First-principles data

LDA gives Sb$_{\mathrm{Se}}$ (site 2 of 4) in WMoSSe$_{2}$Te (P3m1, #156) (1 in 12) a calculated E$_{gap}$ (HOMO-LUMO) of 0.000 eV.
PBEsol gives a neutral P vacancy in AsP3 (R3) (36-atom cell) (remark: doubtful: the moment doesn't fit the electron count, so bands are partly filled on this k-mesh) a calculated E$_{gap}$ (HOMO-LUMO) of 0.000 eV.
LDA predicts that neutral Va$_{\mathrm{S}}$ (2-fold site) in Tl$_{2}$Sn$_{2}$S$_{3}$ (C2/c, #15) (28-atom cell) has a calculated E$_{gap}$ (HOMO-LUMO) of 0.216 eV.
HSE06 predicts that Ba2V3O9 (P21) has a calculated E$_{gap}$ (HOMO-LUMO) of 2.886 eV.
HSE06 gives V substituting for Sn in CdSnO3 (Pnma) (1 in 8) a calculated E$_{gap}$ (HOMO-LUMO) of 2.158 eV, a total spin moment m$_{s}$ of the cell of 1 μ_B and a maximum local spin moment of 0.866 μ_B.
HISS gives Hf$_{\mathrm{Bi}}$ in a sheet of NiBi$_{2}$F$_{8}$ (1 in 6) (remark: not the ground state) a calculated E$_{gap}$ (HOMO-LUMO) of 2.366 eV, a total spin moment m$_{s}$ of the cell of 5 μ_B and a maximum local spin moment of 1.818 μ_B.
HSE06 predicts that Ti$_{\mathrm{Y}}$ in delafossite YCuO$_{2}$ (R-3m, #166) (1 in 7) has a calculated E$_{gap}$ (HOMO-LUMO) of 2.376 eV, a total spin moment m$_{s}$ of the cell of 1 μ_B and a maximum local spin moment of 0.880 μ_B.
LDA gives Ga$_{\mathrm{Cu}}$ in stannite-type Cu$_{2}$HgGeS$_{4}$ (1 in 10) a calculated E$_{gap}$ (HOMO-LUMO) of 0.000 eV.
DD-r2SCANH predicts that P$_{\mathrm{Se}}$ (6-fold site) in CsGaSe$_{2}$ (C2, #5) (1 in 16) has a calculated E$_{gap}$ (HOMO-LUMO) of 2.757 eV, a total spin moment m$_{s}$ of the cell of 1 μ_B and a maximum local spin moment of 0.358 μ_B.
AM05 predicts that neutral Va$_{\mathrm{Cu}}$ in BaCuN (P4$_{2}$/mmc, #131) (24-atom cell) has a calculated E$_{gap}$ (HOMO-LUMO) of 0.000 eV.
SCAN+rVV10 predicts that W$_{9}$Tl$_{2}$Si$_{16}$ (P1, #1) (far pair) has a calculated E$_{gap}$ (HOMO-LUMO) of 0.000 eV.
HSE06 gives neutral Te$_{\mathrm{Zn}}$ (next to 4 Te) in ordered ZnSe$_{0.5}$Te$_{0.5}$ (Pmm2, #25) (24-atom cell) a calculated E$_{gap}$ (HOMO-LUMO) of 0.000 eV, a total spin moment m$_{s}$ of the cell of 0.000 μ_B and a maximum local spin moment of 0.000 μ_B.
PBEsol0 predicts that Zr$_{\mathrm{Sc}}$ (next to 6 Cl) in Sc$_{7}$NiCl$_{12}$ (R-3, #148) (1 in 14) has a calculated E$_{gap}$ (HOMO-LUMO) of 1.043 eV, a total spin moment m$_{s}$ of the cell of 3 μ_B and a maximum local spin moment of 1.194 μ_B.
rVV10 gives Pb$_{\mathrm{Sb}}$ in tetradymite-type Sb$_{2}$SeTe$_{2}$ (R-3m, #166) (1 in 14) a calculated E$_{gap}$ (HOMO-LUMO) of 0.000 eV.
optB88-vdW gives Pb$_{\mathrm{Si}}$ (site 6 of 9) in ordered Ge$_{2.5}$Si$_{4.5}$C (Cm, #8) (1 in 27) a calculated E$_{gap}$ (HOMO-LUMO) of 0.000 eV.
SCAN+rVV10 gives a neutral P-on-Ga antisite (site 7 of 8) in Ga8PAs6Sb (Pm) (32-atom cell) a calculated E$_{gap}$ (HOMO-LUMO) of 0.000 eV.